Simulation summary

At the AM05 level, La2ScAlO6 [P4/mmm] shows a calculated Eg (direct) of 2.846 eV.

According to HSE06@PBE, a 2D sheet of Mo₂SSe₃ (ε_biax = -0.8% in plane) (remark: doubtful) has a CBM depth below vacuum of 3.7 eV.

According to PBE, AgCo₂Ni [Pmm2] (in the unit cell of RhCo₂Ni) has a magnetic moment per atom of 1.0 μ_B/atom.

At the PBEsol level, β-Si₃N₄ [P6₃/m] (+2.4% equibiaxial strain in (0001)) shows a unit-cell edge length a of 7.810 angstrom, a c-axis length of 2.885 angstrom, a density of 3.057 g/cm^3, an average nearest-neighbor distance of 1.754 angstrom, a shortest N–neighbor distance in the first coordination shell of 1.752 angstrom and a longest center-to-vertex distance in the N coordination polyhedron of 1.771 angstrom. Measurements on unstrained Si3N4 (β, P63/m) find a = 7.607, c = 2.911 Å and a density of 3.1 g/cm³ (ceramic, hot-pressed).